According to HSE, Mo2Cr3Fe (R-3m) (+3% uniaxial strain along [11-20]) has a calculated energy gap of 0.0 eV. According to HSE, NbLa2KO6 (C2/m, no. 12) (+2% biaxial strain parallel to (001)) has a calculated energy gap of 5.3 eV. According to BEEF-vdW, W2HfC3 (P-3m1, no. 164) (in the unit cell of HfNb2C3) has a calculated energy gap of 0.0 eV. According to DD-RSH-CAM, chalcopyrite zinc germanium phosphide (I-42d, no. 122) has a calculated energy gap of 1.9 eV. Experimentally, it has a band gap of 2.2 eV (chalcopyrite, 0 K, direct). According to GGA-PBEsol, TiTaWC3 (P-6, no. 174) has a calculated energy gap of 0.0 eV. At the OFR2 level, C2HgN2S2 (P2_1/c, no. 14) shows a calculated energy gap of 2.4 eV. At the HSE level, Mg2GeZnO4 (Pmm2, no. 25) (in the unit cell of Mg2SnZnO4) shows a calculated energy gap of 2.3 eV. At the OFR2 level, ZnCdTe2 (Pmc2_1, no. 26) (+4.5% [100]/[001] shear strain) shows a calculated energy gap of 1.1 eV. According to B1WC, Zn2Mg2Na4Sb3As (Fmm2, no. 42) has a calculated energy gap of 1.3 eV. According to HSE, CaNa4Sb2 (R-3m, no. 166) has a calculated energy gap of 1.3 eV. According to HISS, Pt8Sc (I4/mmm, no. 139) has a calculated energy gap of 0.0 eV. At the DD-RSH-CAM level, MgAs2 (I4_122, no. 98) (under an applied pressure of 2 GPa) shows a calculated energy gap of 1.5 eV. According to evGW0@r²SCAN, GaAl4P3Se3 (Pmm2, no. 25) (remark: doubtful: the k-points may have missed a band edge, or a crossing of bands) has a calculated energy gap of 2.2 eV. According to LDA, GaInAg2O4 (P-3m1, no. 164) has a calculated energy gap of 0.4 eV. At the SOGGA level, RhRu (Pmmn, no. 59) shows a calculated energy gap of 0.0 eV. According to RS-DDH, ZnSrBaO2Br2 (Cm, no. 8) has a calculated energy gap of 6.1 eV.